An In atom (bonded to 6 O; to 7 O without the defect; 2.60 Å from the defect) at an O vacancy holding two H (charge +2; as one H on metal and a hydroxyl; the missing O was bonded to 3 In and 1 Zn; nearest metals In at 2.1 Å, In at 2.3 Å, Zn at 2.3 Å, In at 2.6 Å and Ga at 3.3 Å) in amorphous indium gallium zinc oxide with an atomic ratio of In:Ga:Zn = 4:1:1 was studied in r²SCAN (remark: not checked against measurements; a learned potential made the glass; without the cell's charged background, about 0.2 eV higher per unit of positive charge; with the core hole its sign may differ), where its In 1s binding energy shift without final-state effects, relative to the In average in the defect-free film equals 0.31 eV and its initial-state In 1s core-level shift (CLS) from the same atom's binding energy in the pristine structure equals 0.27 eV.
An In atom (bonded to 6 O; 3.80 Å from the defect) at an O vacancy with one H 5.5 Å away (charge +1; as H on metal; the missing O was bonded to 1 In and 2 Ga; the metals nearest to the vacant site are Ga at 1.8 Å, Ga at 2.1 Å, In at 2.3 Å, Ga at 2.8 Å and Ga at 3.3 Å) in amorphous indium gallium zinc oxide with an atomic ratio of In:Ga:Zn = 2:3:1 was studied in r²SCAN (remark: not checked against measurements; a learned potential made the glass; without the cell's charged background, about 0.2 eV higher per unit of positive charge; with the core hole its sign may differ), where its In 1s binding energy shift without final-state effects, relative to the In average in the defect-free film equals 0.03 eV and its initial-state In 1s core-level shift (CLS) from the same atom's binding energy in the pristine structure equals 0.01 eV.
Within r²SCAN, an In atom (bonded to 6 O; 3.46 Å from the defect) at interstitial H (charge -1; as H on metal; nearest metals In at 1.7 Å, In at 2.5 Å, In at 3.1 Å, In at 3.3 Å and In at 3.4 Å) in amorphous indium zinc oxide with an atomic In:Zn ratio of 5:1 (remark: not checked against measurements; a learned potential made the glass; usually not the lowest form at this charge; includes a lasting rearrangement of the glass; without the cell's charged background, about 0.2 eV higher per unit of positive charge; with the core hole its sign may differ) is found to have an In 1s binding energy shift without final-state effects, relative to the In average in the defect-free film of -0.10 eV and an initial-state In 1s core-level shift (CLS) from the same atom's binding energy in the pristine structure of 0.00 eV.
Within r²SCAN, an In atom (bonded to 5 O; 3.96 Å from the defect) at an O vacancy holding one H (charge +1; as H on metal; the missing O was bonded to 3 In and 1 Ga; nearest metals Ga at 1.9 Å, In at 2.1 Å, In at 2.3 Å, In at 2.7 Å and In at 3.6 Å) in amorphous indium gallium oxide with an atomic In:Ga ratio of 1:2 (remark: not checked against measurements; a learned potential made the glass; without the cell's charged background, about 0.2 eV higher per unit of positive charge; with the core hole its sign may differ) is found to have an In 1s binding energy shift without final-state effects, relative to the In average in the defect-free film of 0.27 eV and an initial-state In 1s core-level shift (CLS) from the same atom's binding energy in the pristine structure of 0.12 eV.
Within r²SCAN, an In atom (bonded to 5 O; 3.84 Å from the defect) at an O vacancy with one H 2.3 Å away (charge -1; as H on metal; the missing O was bonded to 1 In and 2 Ga; the metals nearest to the vacant site are Ga at 1.5 Å, Zn at 1.6 Å, Zn at 2.3 Å, Ga at 2.5 Å and Ga at 3.0 Å) in amorphous InGaZnO4 (remark: not checked against measurements; a learned potential made the glass; metals trap two of the electrons, and in HSE06 such forms are almost never as stable as charge +1; without the cell's charged background, about 0.2 eV higher per unit of positive charge; with the core hole its sign may differ) is found to have an In 1s binding energy shift without final-state effects, relative to the In average in the defect-free film of 0.40 eV and an initial-state In 1s core-level shift (CLS) from the same atom's binding energy in the pristine structure of -0.11 eV.
An In atom (with a share of the trapped electrons; neighbours O at 2.03, 2.17 and 2.18 Å; nearest metal In at 3.10 Å; 1.5 Å from the defect) at an O vacancy (charge 0; the missing O was bonded to 4 In; nearest metals In at 1.5 Å, In at 2.2 Å, In at 2.2 Å, In at 2.5 Å and In at 3.7 Å) in amorphous indium gallium oxide with an atomic In:Ga ratio of 3:1 was studied in r²SCAN (remark: not checked against measurements; a learned potential made the glass; with the core hole its sign may differ), where its In 1s binding energy shift without final-state effects, relative to the In average in the defect-free film equals 0.64 eV and its initial-state In 1s core-level shift (CLS) from the same atom's binding energy in the pristine structure equals 0.52 eV.
Within r²SCAN, an In atom (bonded to 6 O; to 5 O without the defect; 2.47 Å from the defect) at interstitial H (charge -1; as a hydroxyl; nearest metals Ga at 2.4 Å, In at 2.5 Å, In at 2.6 Å, Ga at 3.1 Å and In at 3.2 Å) in amorphous indium gallium oxide with an atomic In:Ga ratio of 1:1 (remark: not checked against measurements; a learned potential made the glass; metals trap two of the electrons, and in HSE06 such forms are almost never as stable as charge +1; includes a lasting rearrangement of the glass; without the cell's charged background, about 0.2 eV higher per unit of positive charge; with the core hole its sign may differ) is found to have an In 1s binding energy shift without final-state effects, relative to the In average in the defect-free film of 0.15 eV and an initial-state In 1s core-level shift (CLS) from the same atom's binding energy in the pristine structure of -0.14 eV.
An In atom (bonded to 4 O; to 5 O without the defect; 2.63 Å from the defect) at interstitial H (charge -1; as H on metal; nearest metals Zn at 1.7 Å, Zn at 1.7 Å, Zn at 2.6 Å, In at 2.6 Å and In at 3.3 Å) in amorphous In-Zn oxide (In:Zn = 1:5) was studied in r²SCAN (remark: not checked against measurements; a learned potential made the glass; usually not the lowest form at this charge; without the cell's charged background, about 0.2 eV higher per unit of positive charge; with the core hole its sign may differ), where its In 1s binding energy shift without final-state effects, relative to the In average in the defect-free film equals 0.24 eV and its initial-state In 1s core-level shift (CLS) from the same atom's binding energy in the pristine structure equals 0.17 eV.